Calculated properties

PBEsol0 predicts that ordered MgTe$_{0.75}$Se$_{0.25}$ (Pm$\bar{3}$m) (remark: doubtful: it includes the strain energy of another functional's geometry) has a mixing enthalpy with respect to Fm$\bar{3}$m MgSe and Fm$\bar{3}$m MgTe of 40.61 meV per atom.